Calculated properties

With DFT-r2SCAN, we obtain for tetragonal lanthanum vanadate (I4₁/amd) a density of 4.63 g/cm³, an energy above competing phases of -172 meV/atom and a cohesive energy of 6.60 eV/atom.
Calculations on Hf₃ZrN₂ (Pm) with DFT-r2SCAN yield a volume of 15.5 Å³/atom.
With DFT-r2SCAN, we obtain for the (010) surface of Cu2ZnSiTeS3 (Cm) an adsorption energy of whole H2 in r2SCAN of -0.09 eV.
Calculations on ZnGeAsP (Cc) with HSE06 with spin-orbit coupling where it matters, at 300 K yield a density-of-states mass of the holes in HSE06 of 0.35 mₑ.
Calculations on Hg₃Cd₈CrTe₁₂ (P1) with r2SCANh yield a largest atomic moment of 3.68 μB and a magnetisation of 0.06 T.
With DFT-HSE06, we obtain for CsAgTe₃ (C2/c) a calculated least direct gap of 1.34 eV and a calculated band gap with spin-orbit coupling of 0.84 eV.
With DFT-r2SCAN, we obtain for KLuSe2 (R-3m) an energy of formation of -1.99 eV/atom.
Calculations on Cu₂ZnSiSe₂S₂ (C2) with r2SCAN+rVV10 yield a volume of 19.2 Å³/atom.